Calculations on a surface O atom (bonded to 3 Zn, and to Ga of the adsorbate; 1.6 Å below the adsorbate-free surface's top heavy atom) beside intact adsorbed GaEt3 on pristine surface of amorphous InGaZnO4 (areal coverage of 0.86 per square nanometer) with r2SCAN on r2SCAN+rVV10 geometries (remark: one small patch, and a learned potential made the glass; partly dissociated, with a bond stretched by over 18%; at best metastable, as a reacted form is lower) yield an O Bader charge (ground state) of -1.28 e and a q_Bader(O) with the core hole (hole charge included) of -0.81 e.
With transition-state theory with Eckart tunneling on PBE0-D3(BJ)//ωB97X-D3(BJ), we obtain for the gas-phase reaction SiCl3(CH2CH2CH3) + SiH(OSiH3)3 → SiHCl2(CH2CH2CH3) + SiCl(OSiH3)3 (second reactant: a molecular model of a hydride; surface modeled: silica) (remark: not checked against measurements) a log10 k_HPL at 100 °C (k in cm³/molecule/s) of -39.1, a log10 k_HPL at 200 °C (k in cm³/molecule/s) of -34.3, a log10 k_HPL at 300 °C (k in cm³/molecule/s) of -31.1 and a log10 k_HPL at 400 °C (k in cm³/molecule/s) of -28.9.
With HSE06-D3(BJ)//r2SCAN+rVV10, we obtain for the reaction O-ZrCl3* + NH3 → O-ZrCl2(NH2)* + HCl (co-reactant's ligand exchange; following O-H* + ZrCl4 → O-ZrCl3* + HCl; the grafted Zr is bonded to one O and one OH of the surface) on α-cristobalite SiO2(101) with 4.9 single Si-OH groups per nm² (surface supercell of 1.63 nm²) (remark: not checked against measurements) an E_ads before reaction (negative = bound) of -1.18 eV, a reaction energy from separated reactants to separated products of 0.95 eV, an energy of reaction from isolated reactants to isolated products, at the best site identified of 0.87 eV, a reaction energy from separated reactants to adsorbed products, before desorption of 0.65 eV and a ΔE_des of the gaseous product of 0.30 eV.
Calculations on the gas-phase dissociative ionization e⁻ + Rh(CNMe) → Rh + CNMe⁺ + 2 e⁻ (CNMe: methyl isocyanide) with PBE0-D3(BJ)//ωB97X-D3(BJ) (remark: not checked against measurements; a ground state's spin is unsure; an atom's spin-orbit lowering may be too small) yield an E_th (thermochemical, 0 K) of 13.32 eV.
With r2SCAN+rVV10//rev-vdW-DF2, we obtain for β-TiCl3 (remark: has imaginary modes; open d shells are described poorly without a U; only collinear orders in a small cell were searched) a net magnetisation per formula unit of 0.00 Bohr magnetons and a max. atomic moment of 0.55 Bohr magnetons.
Calculations on Bi solute atom at the [001] symmetric tilt Σ5 (210) grain boundary in face-centred cubic Cu (Cu-site substitution, d = 1.1 Å from the GB plane, GB area per solute 0.86 nm²) with r2SCAN meta-GGA (remark: this method missed its lab check) yield an energy of the segregated solute minus that of the solute on a substitutional site in bulk Cu of -0.79 eV.
With rev-vdW-DF2, we obtain for a single Mg adatom on unpassivated Ti-terminated TiN(111) (remark: the same calculation in r2SCAN+rVV10 missed its lab check on barriers; the program warned about an electronic state) a ΔE_hop, easy direction of 0.050 eV.
With harmonic transition-state theory on rev-vdW-DF2, we obtain for the reaction AlH2F* → AlHF* + H* on Al-terminated γ-TiAl(110) (remark: this method missed its lab check on barriers; a bond is so stretched that an adsorbate may be little more than its pieces) a log10(k_f/s⁻¹) at 200 °C of 12.1, a log10(k_f/s⁻¹) at 300 °C of 12.3 and a log10(k_f/s⁻¹) at 400 °C of 12.5.
Calculations on a Hf atom (bonded to 5 O at 1.94 to 2.27 Å and 1 F at 2.20 Å; bonded to the added F; 3.0 Å into the monoclinic HfO2(010) from the electrode's outer plane) at F on O's site (2.0 Å into the monoclinic HfO2(010) from the electrode's outer plane) in a stack of TiN(001)/m-HfO2(010)/TiN(001) (+3.7 O/nm²) with PBEsol ΔSCF on r2SCAN geometries (remark: atoms' shifts narrowly missed their lab check; one small model of the interface; a final state screened by an electron from the metal, up to 1 eV under the poorly screened one; the shift's zero is unsure by a few tenths of an eV; the frozen core made Hf's shifts 21% too large in test molecules) yield a Hf 4f CLS vs. the average BE 3–5.5 Å from the metal in defect-free m-HfO2(010) of 0.00 eV, an initial-state term of ΔE_B(Hf 4f) relative to the mean E_B at 3–5.5 Å from the metal in defect-free monoclinic HfO2(010) of 0.15 eV and a screening part of the Hf 4f XPS chemical shift, measured from the mean line position 3–5.5 Å away from the metal in (010)-oriented monoclinic HfO2 with the defect absent of -0.15 eV.
Calculations on the etch step *WO2 + *F → WO2F(g) (the W is an adatom, and takes F from the terrace) on W(110) with 8.0 F per nm² on its terrace (1.13 nm² cell) with r2SCAN+rVV10 (remark: not checked against measurements; a higher saddle may lie on the way) yield an activation energy of 1.03 eV and a backward barrier from the adsorbed product state of 1.03 eV.
With ωB97M-V/SMD//B3LYP-D4, we obtain for aqueous-phase scission of the silicon–oxygen bond in SiF3-OSi(OH)F2 (a molecular model for SiO2) by the OH⁻ ion (with 3 extra explicit water molecules and 1 M etchant, via an associative route) (remark: this method missed its lab check; no saddle was found, so a constrained structure stands in for it) a ΔG of TS1 for Si-O bond formation at 25 °C with respect to the separate reactants of -41.4 kJ/mol.
With HSE06 hybrid DFT, we obtain for an N dangling bond (backed by three Ga) with added H near the interface of Al2O3 on GaN(0001) (1.3 Å into the GaN from interface 2, the N face, (000-1), of GaN against Al2O3) (remark: one site in one model; shallow levels aren't counted; a lower structure may be missing) a stable charge state for E_F from E_V to E_C in GaN of 0.00 e.
Calculations on Td-TaIrTe4 (crystal structure from r²SCAN, cell edges a, b, c in order of increasing length) with HSE06 hybrid DFT (remark: without dispersion, so weakly bound layers or chains may lie too far apart; its Fermi surface is small, so slight doping could change this greatly; this method found a gap on its coarse mesh, which may be false) yield a Sharvin conductance per unit area through the (111) plane of 0.0577 ×10¹⁵ S/m².
With ωB97M-V//ωB97X-D3(BJ), we obtain for the gas-phase dissociation ZrCl3(OEt)⁻ → ZrCl2(OEt)⁻ + Cl (remark: not checked against measurements) a ΔE_diss(0 K) of 5.07 eV.
With r2SCAN+rVV10, we obtain for the reaction N-AlMe2* + N2H4 → N-AlMe(NHNH2)* + CH4 (co-reactant's ligand exchange; following N-H* + AlMe3 → N-AlMe2* + CH4; the grafted Al is bonded to one N and one NH2 of the surface) on NH2/H-terminated AlN(10-10), with one NH2 per surface Al and one H per surface N (surface supercell of 0.93 nm²) (remark: not checked against measurements) an E_ads before reaction (negative = bound) of -0.56 eV, a reaction energy from separated reactants to separated products of -0.58 eV, an energy of reaction from isolated reactants to isolated products, at the best site identified of -1.20 eV, a reaction energy from separated reactants to adsorbed products, before desorption of -0.75 eV and a ΔE_des of the gaseous product of 0.17 eV.
With RPBE//rev-vdW-DF2, we obtain for monoclinic VO3 [C2/m] (remark: has imaginary modes; open d shells are described poorly without a U; on a k-mesh that can miss the band edges) a calculated VBM–CBM gap of 0.1 eV.